DFT results

| compound | symmetry | functional | density of states within about 0.2 eV of the Fermi level [states/eV per atom] |
|---|---|---|---|
| Hf$_{2}$TaS$_{2}$Se$_{4}$ | P3m1 | r²SCAN+D3(BJ) | 0.286 |